Calculated properties

the reaction Zr(cyclo[CCHCHCHCH])(Cp)* → Zr(Cp)* + cyclo[CCHCHCHCH]* on Si-terminated ZrSi2(021) (axes c < a < b); r2SCAN+rVV10//rev-vdW-DF2 (remark: the same calculation in rev-vdW-DF2 missed its lab check); E<sub>a</sub> from the adsorbed reactant 1.96 eV